First-principles data

## PbCd3Se2Te2 (Pm)
LDA results
conduction-band effective mass: 0.27 m_0

## Zr2WVO8 (Cmmm), under biaxial strain of -1.5% in the (001) plane
MACE-MPA-0 (machine-learned potential) results
cell volume per atom: 12 Å³ per atom

## PtAg3 (Pm-3m), under biaxial strain of +2.25% in the (001) plane
PBEsol results
density of states N(E) averaged over approximately E_F ± 0.2 eV: 0.323 states/eV per atom
⟨v_F⟩: 8.670 10⁵ m/s
total energy per atom referenced to zero strain: 5.186 meV/atom
average in-plane stress (tensile positive): 1.949 GPa

## Sc2In3YN6 (Cm)
PW91 results
remark: doubtful
orientationally averaged effective hole mass (harmonic average): 0.836 m_0